Calculated properties

r2SCAN run on beta-Mg3As2 (P-3m1) finished: electronic dielectric permittivity εel (r2SCAN meta-GGA) = 8.87
r2SCAN run on WNbCsO6 (No. 9) finished: electronic dielectric permittivity εel (r2SCAN meta-GGA) = 4.65